TaHf2Se6 in C2/m by rev-vdW-DF2 => density of electronic states g(E) within roughly 0.2 eV on either side of the Fermi level 0.320 states/eV per atom
ordered Mg0.375Cd0.25Zn0.375O in Cm, substitutional S on the O site (SO) (site 4 of 8), 1 in 16 by MACE-MPA-0 (machine-learned potential) => ΔE_sub 3.30 eV